SiO₂ film on Si₃N₄, Si atom (bonded to 3 O at 1.59 to 1.83 Å and 1 N at 1.67 Å; 2.5 Å from the defect's centre; 1.2 Å into the amorphous SiO2 from the interface) at an O vacancy (charge +2; 0.2 Å into the amorphous SiO2 from the interface) in a stack | PBEsol ΔSCF on HSE06 geometries (remark: atoms' shifts narrowly missed their lab check; one small model of the interface; the defect has rebonded away from its first site; a final state kept from drawing electrons into an empty level; the frozen core made Si's shifts 12% too large in test molecules) | Si 2p BE shift vs. the same atom without the defect: 1.83 eV | contribution of initial-state effects to the silicon 2p XPS shift compared with the same atom without the defect: 1.98 eV | final-state term of ΔEB(Si 2p) relative to the same atom in the defect-free model: -0.15 eV
nitrided SiO₂/Si(001), Si atom (bonded to 1 O at 1.64 Å, 1 N at 1.74 Å and 2 Si at 2.34 to 2.36 Å; bonded to the added O; 1.2 Å into the Si from the interface) at a regular Si-Si bond with added O (charge 0; 1.1 Å into the Si from the interface) in a stack | r²SCAN ΔSCF on HSE06 geometries (remark: atoms' shifts narrowly missed their lab check; one small model of the interface; the frozen core made Si's shifts 12% too large in test molecules) | Si 2p BE shift vs. the same atom without the defect: 0.65 eV
4H-SiC, titanium interstitial, 4H polytype, charge +4, atom: Si with 4 C at 1.77 to 2.10 Å and 1 Ti at 2.34 Å, 2.3 Å from the defect | PBEsol ΔSCF on r²SCAN geometries (remark: such values missed their lab check; the frozen core may make Si's shifts 10 to 20% too large) | ΔEB(Si 2p) relative to the same site in the perfect lattice: 2.20 eV | Si 2p XPS chemical shift vs. the mean of all silicon sites in the defect-free crystal: 2.22 eV
Si₃N₄/GaN (polar faces), Si atom (bonded to 4 N at 1.68 to 1.96 Å; 2.4 Å from the defect's centre; 4.9 Å into the amorphous Si3N4 from the interface at the Ga face (0001) of GaN) at an N vacancy (charge +3; 3.7 Å into the amorphous Si3N4 from the interface at the Ga face (0001) of GaN) in a stack | HSE06 ΔSCF (remark: atoms' shifts narrowly missed their lab check; one small model of the interface; includes a wider rearrangement of the stack; a bond of the stack has broken; a lower structure may be missing; the frozen core made Si's shifts 12% too large in test molecules) | ΔBE(Si 2p) vs. the interior mean of defect-free amorphous Si₃N₄: 1.15 eV
nitrided SiO₂ layer on (112̄0)-oriented 4H-SiC, Si atom (bonded to 1 N at 1.78 Å and 3 C at 1.86 to 1.91 Å; 4.7 Å from the defect's centre; 2.2 Å into the 4H-SiC from the interface) at interstitial H (charge -1; 6.8 Å into the 4H-SiC from the interface) in a stack | HSE06 ΔSCF (remark: atoms' shifts narrowly missed their lab check; one small model of the interface; the frozen core made Si's shifts 12% too large in test molecules) | Si 2p core-level shift relative to the mean binding energy inside defect-free 4H-SiC: 0.00 eV